[r²SCAN] MgScGa (Pnma), (001) surface, 16.6 Å film: surface energy = 1.4 J/m²
[HSEsol] Ba₂SeTe (R3̄m), Sb_{Te} defect, substituted fraction x = 1/7: net spin moment of the cell = 1 μB, largest spin moment on one atom = 0.443 μB
[GGA-PBEsol] Ba4RhO6 (I4/mmm), neutral O vacancy (next to 2 Rh), 33-atom cell, from the pure elements: defect formation energy = 2.7 eV
[HSE] Hf₂AsP (R3̄m), W_{Hf} defect, substituted fraction x = 1/32: density of states within about 0.4 eV of the Fermi level = 0.316 states/eV per atom
[HISS+SOC] Ga₂Ni₂Sr, (101) thin film, ~12 Å thick, indexed on the ordered crystal's axes: work function = 4.2 eV
[N12] In3NP2 (Cmc21), (110) surface, 7.7 Å film: ionization potential = 5.1 eV
[HISS] Tl2InTiCl6 (R-3), Br substituting for Cl, 1 in 18 (remark: doubtful): computed widest gap near the Fermi level = 3.460 eV
[r2SCAN+D3(BJ)] HfZr3TiN5 (I4mm): density of states within about 0.4 eV of the Fermi level = 0.354 states/eV per atom
[HSE] Fe11Si5 (Pm-3m): density of states within about 0.4 eV of the Fermi level = 0.402 states/eV per atom, spin polarisation near the Fermi level = -44.10 %, largest spin moment on one atom = 3.090 μB
[rev-vdW-DF2] Ag₃Ni₆NbTi₅ (Cm), long dopant–dopant distance: density of states within about 0.4 eV of the Fermi level = 0.861 states/eV per atom
[LDA] BiCsSTe (R3m): computed smallest direct gap = 1.272 eV
[r²SCAN] SnMg₂GeO₆ (C2/m): volume = 10 Å³ per atom
[r²SCAN] In3N2P (Cc), neutral P interstitial, 36-atom cell: largest shift of a host atom = 1.095 Å
[PBEsol+DMFT] FeMnCaSi₂(100) surface (I4̄m2), 5.8 Å thick film: computed band gap = 0.0 eV
[HISS] Ga₂In₃AsSb₄(010) surface (Cm), 8.9 Å thick film (remark: doubtful: it includes the strain energy of another functional's geometry): surface energy = 0.5 J/m²
[r²SCAN] Al₆BAs₇ (R3m), Pb_{Al} defect (site 2 of 6), substituted fraction x = 1/24 (remark: doubtful: the moment doesn't fit the electron count, so bands are partly filled on this k-mesh): net spin moment of the cell = 0.556 μB, largest spin moment on one atom = 0.076 μB